{"compound": "AlPd3", "space_group": "Pm-3m, cubic", "system": "constrained to the CrPd3 lattice", "method": "DFT (PBEsol)", "mean distance to the closest neighbouring atom [angstrom]": 2.719, "mean distance between the aluminum site and the 12 closest atoms [angstrom]": 2.719}
{"compound": "Rh7Pt", "space_group": "Fmm2, orthorhombic", "method": "LAK", "DOS within ~0.2 eV of EF [states/eV per atom]": 1.680}
{"compound": "ScZr2Au3Al3", "space_group": "Amm2, orthorhombic", "system": "+1% equibiaxial strain in (001)", "method": "DFT-LDA", "V/N [Å3/atom]": 17.9}
{"compound": "Ni4Cu3Ag2", "space_group": "Imm2", "method": "PET-OMat-S (machine-learned potential)", "enthalpy of formation [eV atom⁻¹]": 0.15}